Calculated properties

Compound, Space group, System, Functional, Remark, Energy of substitution [eV]
Zr3Ir2NiZn2Ga, Cm, "Sc atom occupying a Zr lattice site (ScZr) (site 1 of 2), substituted fraction x = 1/9", vdW-DF3-opt1, doubtful: it includes the strain energy of another functional's geometry, -0.09
FrY2F7, Cmmm, "O atom occupying a F lattice site (OF) (site 2 of 3), substituted fraction x = 1/21", r2SCAN+D3(BJ), -, 4.09
Ca4AuBi3, P4/mmm, "Hg atom occupying an Au lattice site (HgAu), substituted fraction x = 1/4", DFT-r2SCAN, -, 0.41
La2H2Cl3I, P3m1, "Br atom occupying a Cl lattice site (BrCl) (site 2 of 3), substituted fraction x = 1/12", r2SCAN+D4, -, 0.38
ZnTe, -, "Rh atom occupying a Zn lattice site (RhZn), substituted fraction x = 1/16", MACE-MPA-0 (machine-learned potential), -, 1.36
Y2CS, P63/mmc, "N atom occupying a C lattice site (NC), substituted fraction x = 1/8", r2SCAN+SOC, -, -2.62
B20 NiSi, P213, "W substituting for Si, 1 in 16", PET-MAD-S 1.6 (machine-learned potential), -, 0.03
Mg2Ni3As, R-3m, "Zn atom occupying a Ni lattice site (ZnNi), substituted fraction x = 1/12", DFT (LDA), doubtful: it includes the strain energy of another functional's geometry, 0.47